Computed values

| compound | space group | case | experiment | functional | remark | result |
|---|---|---|---|---|---|---|
| monoclinic Sr₃MoN₄ | #15 | - | - | HSE06 | - | computed Eg (direct) 3.01 eV |
| orthorhombic CrCo₅ | #38 | (100) surface plane, slab: large | - | RPBE | - | H adsorption energy (RPBE) -0.56 eV; S adsorption energy (RPBE) -2.24 eV; DFT-RPBE ΔΔE_ads(H − S) 1.68 eV |
| orthorhombic TiMoN₂ | #59 | - | - | r²SCAN | - | formation energy -1.19 eV atom⁻¹ |
| tetragonal FeCo₈ | #139 | (301) surface plane | - | r²SCAN | on (301), next to Co | r2SCAN H₂* dissociation barrier 0.06 eV; energy of dissociatively adsorbed H₂ with adjacent fragments, using the r²SCAN functional -1.29 eV; r2SCAN transition-state energy for H₂ dissociation -0.26 eV |
| orthorhombic Zr₃AgN | #63 | (011) surface plane | - | r²SCAN | - | work function 3.58 eV |
| o-Zr₃N₄ | - | Beᵢ defect | - | r²SCAN | may include the filling of a band | binding energy of an extra beryllium atom to the host lattice -0.73 eV |
| half-Heusler YPdBi | F-43m | (110) surface | - | r²SCAN | - | surface formation energy 1.12 J/m2 |
| rhombohedral DyBiBr₆ | #146 | - | - | HSE06 | 4f levels left out | computed band gap Eg 4.50 eV |
| triclinic ordered Cd₀.₂₅Zn₀.₇₅GeN₂ | #1 | (100) surface plane | - | r2SCAN+rVV10 | - | surface formation energy 1.93 J/m2 |
| tetragonal PbY₅Te₄ | #87 | - | - | r2SCAN+rVV10 | - | rigidity modulus 34 GPa; elastic modulus (E) 86 GPa |
| orthorhombic ordered Fe₃Sn₀.₉₃₇₅Ge₀.₀₆₂₅ | #42 | - | - | r²SCAN | - | atomic volume 14.0 Å³ per atom |
| Cu2ZnSnSe3S | P1 | (100) surface | - | r²SCAN | - | surface formation energy 0.44 J/m2 |
| cubic Zr₇Te | #225 | face: (1 0 0) | - | r²SCAN | - | surface energy of the most stable (100) termination 1.03 J/m2; work function Φ of the (100) surface (lowest-energy termination) 4.39 eV |
| orthorhombic FeNiSi | #62 | - | - | r²SCAN | - | incompressibility 173 GPa |
| orthorhombic CaZrO₃ | #62 | (100) surface plane | - | r2SCAN+rVV10 | - | surface formation energy 1.57 J/m2 |
| ilmenite CdSnO₃ | - | - | band gap = 3.07 eV (ilmenite) | TASK | - | computed band gap Eg 2.77 eV |
| orthorhombic BaZn₂O₃ | #71 | Hᵢ defect | - | derived from the study of a defect (r2SCAN, against HSE06's band edges), and from the study of self-trapping (r2SCAN, with the carrier's self-interaction removed) | - | energy change on substituting a proton for a hole -0.80 eV |
| Zn8Ti7NbF48 | R-3 | - | - | r2SCAN0 | - | atomic volume 13.2 Å³ per atom |
| tetragonal Ca₂Pd₇ZnP₃ | #119 | - | - | r²SCAN | - | magnetization M 0.00 Bohr magnetons per atom |
| orthorhombic Mo₂C | - | (111) surface plane | - | r²SCAN | - | r²SCAN adsorption energy of O -1.90 eV; r²SCAN adsorption energy of C 0.73 eV; difference in adsorption energies (C minus O) at the r²SCAN level 2.63 eV |
| tetragonal Fe₃Ni₁₂Ge | #123 | - | - | r²SCAN | - | D_calc 8.98 g/cm^3; energy above the convex hull of competing phases 8 meV atom⁻¹; cohesive energy (E_coh) 4.76 eV atom⁻¹; density of states at the Fermi level 0.59 per eV per atom |
| orthorhombic Ir₂GaB | #63 | - | - | r²SCAN | - | computed band gap Eg 0.00 eV |
| orthorhombic Nd₃SbTe₂ | #71 | - | - | r2SCAN+rVV10 | - | rigidity modulus 31 GPa; elastic modulus (E) 80 GPa |
| cubic Y₄Ge₃ | #220 | - | - | r2SCAN+rVV10 | - | elongation of the equilibrium crystal shape 1; Wulff shape flatness 1; average surface energy of the equilibrium crystal shape 1.466 J/m2; formation energy of a 5-nanometer particle -0.758 eV atom⁻¹; particle sphericity from the Wulff construction 0.98 |